Simulation summary

Within vdW-DF3-opt2, La2TeBr2 (P-3m1) is found to have a magnetic moment of 0.00 μB per atom. Within r²SCAN+rVV10, CoRhO4H2 (Cm) is found to have a magnetic moment of 0.00 μB per atom. Within r²SCAN, RhIn3 (P42/mnm) is found to have a magnetic moment of 0.00 μB per atom. KH4F5 (Cmcm) was studied in r²SCAN+rVV10, where its magnetic moment equals 0.00 μB per atom. GaAuPt2 (P4/nmm) was studied in r²SCAN, where its magnetic moment equals 0.00 μB per atom. Within r²SCAN, fcc YH2 is found to have a magnetic moment of 0.00 μB per atom. Within r²SCAN, VBa2NaO5 (Cc) is found to have a magnetic moment of 0.00 μB per atom. Within r²SCAN, Cd2Nb2O7 (Fd-3m) is found to have a magnetic moment of 0.00 μB per atom. Zr4Y2C3N3 (P-3m1) was studied in r²SCAN, where its magnetic moment equals 0.00 μB per atom. Within r²SCAN+U, BaBiVO6 (P3) is found to have a magnetic moment of 0.00 μB per atom. Within r²SCAN+U, LiNbO3-type NiPbO3 is found to have a magnetic moment of 0.00 μB per atom. Within r²SCAN, TaAsSeS (R-3m) (remark: the magnetic order is undecided) is found to have a magnetic moment of 0.18 μB per atom. ZnLi2Cl4 (I4/mmm) was studied in r²SCAN, where its magnetic moment equals 0.00 μB per atom. Within PBE, CuPt2 (I4/mmm) is found to have a magnetic moment of 0.00 μB per atom. Within r²SCAN, VNaN2 (R-3m) is found to have a magnetic moment of 0.00 μB per atom. ZnLiKO2 (I-4m2) was studied in r²SCAN, where its magnetic moment equals 0.00 μB per atom.